Computed values

* Y3IrO6 [R-3]: r²SCANh volume per atom 13.6 A^3/atom